First-principles data

Within DFT-r2SCAN, an O atom (neighbours Zn at 2.02 Å (which has 4 O), In at 2.09 Å (6 O), Zn at 2.09 Å (5 O), In at 2.16 Å (5 O); 2.66 Å from the defect) at interstitial H (charge 0; as H on metal; nearest metals Zn at 1.7 Å, In at 2.1 Å, Zn at 3.0 Å, Zn at 3.3 Å and In at 3.4 Å) in amorphous In-Zn oxide (In:Zn = 2:1) (remark: a learned potential made the glass; the structure isn't a minimum in HSE06; this form is never the stable one in HSE06) is found to have an isotropic ¹⁷O hyperfine constant a_iso of -14.8 MHz, a smallest-magnitude principal value of the ¹⁷O hyperfine tensor of -1.2 MHz, a ¹⁷O HFC tensor principal value of intermediate magnitude of -1.5 MHz and a ¹⁷O hyperfine tensor eigenvalue of greatest magnitude of -41.8 MHz.
Within DFT-r2SCAN, an O atom (neighbours Ga at 1.86 Å (which has 5 O), Ga at 1.89 Å (4 O), Zn at 2.02 Å (4 O); 2.46 Å from the defect) at interstitial H (charge 0; as H on metal; nearest metals Zn at 1.8 Å, Ga at 2.4 Å, Ga at 2.6 Å, Ga at 3.1 Å and Ga at 3.3 Å) in amorphous 1:3:2 indium-gallium-zinc oxide (remark: a learned potential made the glass; this form is never the stable one in HSE06) is found to have an isotropic ¹⁷O hyperfine constant a_iso of -30.2 MHz, a smallest-magnitude principal value of the ¹⁷O hyperfine tensor of -20.6 MHz, a ¹⁷O HFC tensor principal value of intermediate magnitude of -20.6 MHz and a ¹⁷O hyperfine tensor eigenvalue of greatest magnitude of -49.4 MHz.
Within HSE06 on r2SCAN geometries, an O atom (neighbours Ga at 1.85 Å (which has 4 O), Ga at 1.85 Å (3 O), In at 2.14 Å (5 O); 2.66 Å from the defect) at an O vacancy (charge +1; the missing O was bonded to 1 In, 1 Ga and 1 Zn; nearest metals Zn at 1.9 Å, Ga at 2.0 Å, In at 2.6 Å, Ga at 2.6 Å and In at 2.9 Å) in amorphous InGaZnO4 (remark: not checked against measurements; a learned potential made the glass; it may ionize in a larger cell; this form is never the stable one in HSE06) is found to have an isotropic ¹⁷O hyperfine constant a_iso of -54.7 MHz, a smallest-magnitude principal value of the ¹⁷O hyperfine tensor of -44.3 MHz, a ¹⁷O HFC tensor principal value of intermediate magnitude of -45.0 MHz and a ¹⁷O hyperfine tensor eigenvalue of greatest magnitude of -74.9 MHz.
Within LAK on r2SCAN geometries, an O atom (neighbours Ga at 1.88 Å (which has 4 O), Ga at 1.91 Å (4 O), Ga at 1.93 Å (3 O); 2.57 Å from the defect) at an O vacancy (charge +1; the missing O was bonded to 2 Ga and 1 Zn; nearest metals Zn at 1.9 Å, Ga at 1.9 Å, Ga at 2.5 Å, Ga at 3.1 Å and Ga at 3.2 Å) in amorphous gallium zinc oxide with an atomic Ga:Zn ratio of 2:1 (remark: not checked against measurements; a learned potential made the glass; this form is never the stable one in HSE06) is found to have an isotropic ¹⁷O hyperfine constant a_iso of -117 MHz, a smallest-magnitude principal value of the ¹⁷O hyperfine tensor of -104 MHz, a ¹⁷O HFC tensor principal value of intermediate magnitude of -105 MHz and a ¹⁷O hyperfine tensor eigenvalue of greatest magnitude of -143 MHz.